{"formula": "reaction AlH3(N(CH3)3)* → AlH2(N(CH3)3)* + H* on Al-terminated Al3Ti(110) precovered with 3.6 N(CH3)2 per nm²", "case": "A = 1.4 nm²", "xc": "harmonic transition-state theory on rev-vdW-DF2", "remark": "this method missed its lab check on clean surfaces' barriers; an adsorbed state may be short-lived; it may split as it lands; the layer rearranges into a higher form than its reference, and a lower one may exist; may be too fast, as any rise to the separated fragments isn't counted", "lg(k_fwd/s⁻¹) at 200 °C": 8.0, "lg(k_fwd/s⁻¹) at 300 °C": 8.6, "lg(k_fwd/s⁻¹) at 400 °C": 9.0}
{"formula": "Ir(CH2CHCH2)3* → Ir(CH2CHCH2)2(CH2CHCH)* + H* on Ir(111) already carrying 7.4 × 10¹⁴ O adatoms/cm²", "case": "A = 1.61 nm²", "xc": "harmonic transition-state theory on r²SCAN+rVV10//rev-vdW-DF2", "remark": "the same calculation in rev-vdW-DF2 missed its lab check on clean surfaces' barriers; the barrier may be too low, as DFT didn't follow the whole path; may be too fast, as any rise to the separated fragments isn't counted", "lg(k_fwd/s⁻¹) at 200 °C": 5.2, "lg(k_fwd/s⁻¹) at 300 °C": 6.6, "lg(k_fwd/s⁻¹) at 400 °C": 7.6}
{"formula": "loss of one H atom from adsorbed (CH3)3CNH2 to the Rh(111) surface, leaving CH3C(CH2)(CH3)NH2* and H*, at a CO precoverage of 7.9 per nm²", "case": "A = 1.01 nm²", "xc": "harmonic transition-state theory on r²SCAN+rVV10//rev-vdW-DF2", "remark": "the same calculation in rev-vdW-DF2 missed its lab check on clean surfaces' barriers; the slab's lower magnetic state isn't used; may be too fast, as any rise to the separated fragments isn't counted", "lg(k_fwd/s⁻¹) at 200 °C": 6.5, "lg(k_fwd/s⁻¹) at 300 °C": 7.6, "lg(k_fwd/s⁻¹) at 400 °C": 8.3}
{"formula": "reaction MoO2(acac)2* → MoO2(CH3C(O)CHC(CH2)O)(acac)* + H* on Mo(321) precovered with 1.2 acac per nm²", "case": "1.67 nm² cell, acac: acetylacetonate", "xc": "harmonic transition-state theory on optB88-vdW//rev-vdW-DF2", "remark": "the same calculation in rev-vdW-DF2 missed its lab check on clean surfaces' barriers; may be too fast, as any rise to the separated fragments isn't counted", "lg(k_fwd/s⁻¹) at 200 °C": 8.0, "lg(k_fwd/s⁻¹) at 300 °C": 8.8, "lg(k_fwd/s⁻¹) at 400 °C": 9.5, "log10 γ (reaction probability per gas-phase collision with the surface, no blocking by the layer, 300 °C)": 0.0}
{"formula": "step MoCl4* + Si* -> MoCl3* + SiCl* over Mo/Si-terminated tetragonal-phase MoSi2(110)", "xc": "harmonic transition-state theory on r²SCAN+rVV10//rev-vdW-DF2", "remark": "the same calculation in rev-vdW-DF2 missed its lab check on barriers", "200 °C forward rate constant per site at unit coverages, log10(k/s⁻¹)": 0.0, "300 °C forward rate constant per site at unit coverages, log10(k/s⁻¹)": 2.4, "400 °C forward rate constant per site at unit coverages, log10(k/s⁻¹)": 4.0, "log10 of the reverse rate constant in s⁻¹ at 300 °C, per site at unit coverages": 7.0}
{"formula": "SiH2Cl2* → SiHCl2* + H* step on Si-terminated CoSi2(111) at a CO precoverage of 3.6 nm⁻²", "case": "A = 1.12 nm²", "xc": "harmonic transition-state theory on r²SCAN+rVV10//rev-vdW-DF2", "remark": "the same calculation in rev-vdW-DF2 missed its lab check on clean surfaces' barriers", "lg(k_fwd/s⁻¹) at 200 °C": 4.8, "lg(k_fwd/s⁻¹) at 300 °C": 6.0, "lg(k_fwd/s⁻¹) at 400 °C": 6.9, "log10 of the reverse rate constant in s⁻¹ at 300 °C, per site at unit coverages": 1.9, "log10 γ (reaction probability per gas-phase collision with the surface, no blocking by the layer, 300 °C)": -6.0}
{"formula": "CH4* → CH3* + H* elementary reaction on Al-terminated Al3Ta ((110) facet) with a CH3 precoverage of 8.6 per nm²", "case": "A = 1.4 nm²", "xc": "harmonic transition-state theory on optB88-vdW//rev-vdW-DF2", "remark": "the same calculation in rev-vdW-DF2 missed its lab check on clean surfaces' barriers; the layer has a lower arrangement that the search missed; the layer rearranges into a higher form than its reference, and a lower one may exist", "lg(k_fwd/s⁻¹) at 200 °C": -16.7, "lg(k_fwd/s⁻¹) at 300 °C": -12.2, "lg(k_fwd/s⁻¹) at 400 °C": -8.9, "log10 γ (reaction probability per gas-phase collision with the surface, no blocking by the layer, 300 °C)": -23.2}
{"formula": "dissociation of adsorbed Si2H6 into adsorbed SiH3SiH2 and H on CH2CHCH2-precovered Ni/Si-terminated NiSi(111) (1.7 CH2CHCH2/nm²)", "case": "A = 1.16 nm²", "xc": "harmonic transition-state theory on r²SCAN+rVV10//rev-vdW-DF2", "remark": "the same calculation in rev-vdW-DF2 missed its lab check on clean surfaces' barriers; an adsorbed state may be short-lived; it may split as it lands", "lg(k_fwd/s⁻¹) at 200 °C": 12.6, "lg(k_fwd/s⁻¹) at 300 °C": 12.3, "lg(k_fwd/s⁻¹) at 400 °C": 12.2}
{"formula": "the reaction Al(N(CH3)2)2(iPr-amd)* → Al(N(CH3)2)2* + iPr-amd* on Al/Cu-terminated η2-CuAl(001) (axes b < c < a)", "case": "iPr-amd: N,N'-diisopropylacetamidinate", "xc": "harmonic transition-state theory on rev-vdW-DF2", "remark": "this method missed its lab check on barriers; DFT didn't follow the whole path", "lg(k_fwd/s⁻¹) at 200 °C": -1.3, "lg(k_fwd/s⁻¹) at 300 °C": 1.0, "lg(k_fwd/s⁻¹) at 400 °C": 2.6, "log10 of the reverse rate constant in s⁻¹ at 300 °C, per site at unit coverages": -5.6, "log10 γ at 300 °C, γ = reaction probability per gas-surface collision": -0.1}
{"formula": "the reaction CH2CCHCCH* → CH2CCH* + CHC* on Al-terminated NiAl(100)", "xc": "harmonic transition-state theory on optB88-vdW//rev-vdW-DF2", "remark": "the same calculation in rev-vdW-DF2 missed its lab check on barriers", "lg(k_fwd/s⁻¹) at 200 °C": -0.8, "lg(k_fwd/s⁻¹) at 300 °C": 1.7, "lg(k_fwd/s⁻¹) at 400 °C": 3.4, "log10 of the reverse rate constant in s⁻¹ at 300 °C, per site at unit coverages": -1.0, "log10 γ at 300 °C, γ = reaction probability per gas-surface collision": 0.0}
{"formula": "CH3OH* → CH3* + OH* on CH2CHCH2/Ru(0001) (CH2CHCH2 precoverage = 2.9 nm⁻²)", "case": "A = 1.02 nm²", "xc": "harmonic transition-state theory on optB88-vdW//rev-vdW-DF2", "remark": "the same calculation in rev-vdW-DF2 missed its lab check on clean surfaces' barriers; the program warned about an electronic state; a lower path, on which other bonds change too, may exist", "lg(k_fwd/s⁻¹) at 200 °C": -3.7, "lg(k_fwd/s⁻¹) at 300 °C": -0.9, "lg(k_fwd/s⁻¹) at 400 °C": 1.1, "log10 of the reverse rate constant in s⁻¹ at 300 °C, per site at unit coverages": -6.4, "log10 γ (reaction probability per gas-phase collision with the surface, no blocking by the layer, 300 °C)": -10.6}
{"formula": "reaction PtF2* + H* → PtF* + HF* on the Pt(111) surface", "xc": "harmonic transition-state theory on r²SCAN+rVV10//rev-vdW-DF2", "remark": "the same calculation in rev-vdW-DF2 missed its lab check on barriers; the path may rise further; only an estimate, as no saddle converged", "200 °C forward rate constant per site at unit coverages, log10(k/s⁻¹)": 8.0, "300 °C forward rate constant per site at unit coverages, log10(k/s⁻¹)": 9.0, "400 °C forward rate constant per site at unit coverages, log10(k/s⁻¹)": 9.6, "log10 of the reverse rate constant in s⁻¹ at 300 °C, per site at unit coverages": 5.0}
{"formula": "*CH3N → *CH2N + *H on the Al/Ru-terminated RuAl(110) facet", "xc": "harmonic transition-state theory on optB88-vdW//rev-vdW-DF2", "remark": "the same calculation in rev-vdW-DF2 missed its lab check on barriers", "lg(k_fwd/s⁻¹) at 200 °C": 9.3, "lg(k_fwd/s⁻¹) at 300 °C": 9.8, "lg(k_fwd/s⁻¹) at 400 °C": 10.2, "log10 of the reverse rate constant in s⁻¹ at 300 °C, per site at unit coverages": 7.9}
{"formula": "elementary step Al(C2H5)3* → Al(C2H5)2* + C2H5* on the Al/Ir termination of IrAl(110) in the presence of 15.6 preadsorbed Ir atoms/nm²", "case": "A = 1.02 nm²", "xc": "harmonic transition-state theory on RPBE//rev-vdW-DF2", "remark": "a bond is so stretched that an adsorbate may be little more than its pieces; an adsorbed state may be short-lived; it may split as it lands; no saddle, as the path falls straight to the products; may be too fast, as any rise to the separated fragments isn't counted", "lg(k_fwd/s⁻¹) at 200 °C": 11.5, "lg(k_fwd/s⁻¹) at 300 °C": 11.5, "lg(k_fwd/s⁻¹) at 400 °C": 11.6}
{"formula": "reaction Hf(MeCp)(NH2)* + H* → Hf(NH2)* + MeCpH* on Hf/N-terminated HfN(100)", "case": "MeCpH: 1-methylcyclopentadiene", "xc": "harmonic transition-state theory on RPBE//rev-vdW-DF2", "remark": "only an estimate, as no saddle converged", "200 °C forward rate constant per site at unit coverages, log10(k/s⁻¹)": -21.6, "300 °C forward rate constant per site at unit coverages, log10(k/s⁻¹)": -15.5, "400 °C forward rate constant per site at unit coverages, log10(k/s⁻¹)": -11.2, "log10 of the reverse rate constant in s⁻¹ at 300 °C, per site at unit coverages": 6.3}
{"formula": "reaction Cu(hfac)(vtms)* + O* → Cu(vtms)* + CF3C(O)2CHC(CF3)O* on Cu(111)", "case": "hfac: hexafluoroacetylacetonate, vtms: vinyltrimethylsilane, SiC5H12", "xc": "harmonic transition-state theory on rev-vdW-DF2", "remark": "this method missed its lab check on barriers; only an estimate, as no saddle converged", "200 °C forward rate constant per site at unit coverages, log10(k/s⁻¹)": 3.7, "300 °C forward rate constant per site at unit coverages, log10(k/s⁻¹)": 5.1, "400 °C forward rate constant per site at unit coverages, log10(k/s⁻¹)": 6.1, "log10 of the reverse rate constant in s⁻¹ at 300 °C, per site at unit coverages": 7.4}
{"formula": "the reaction ZrCpCl3* → ZrCpCl2* + Cl* on Si-terminated ZrSi2(021) (axes c < a < b)", "xc": "harmonic transition-state theory on RPBE//rev-vdW-DF2", "remark": "the barrier may be too low, as DFT didn't follow the whole path; the reactant is unbound in this method, so this means little", "lg(k_fwd/s⁻¹) at 200 °C": 11.0, "lg(k_fwd/s⁻¹) at 300 °C": 11.3, "lg(k_fwd/s⁻¹) at 400 °C": 11.5}
{"formula": "the reaction Si2H6* → 2 SiH3* on Si-terminated HfSi(210) (axes b < c < a)", "xc": "harmonic transition-state theory on RPBE//rev-vdW-DF2", "remark": "an adsorbate has partly split", "lg(k_fwd/s⁻¹) at 200 °C": 6.8, "lg(k_fwd/s⁻¹) at 300 °C": 7.9, "lg(k_fwd/s⁻¹) at 400 °C": 8.7}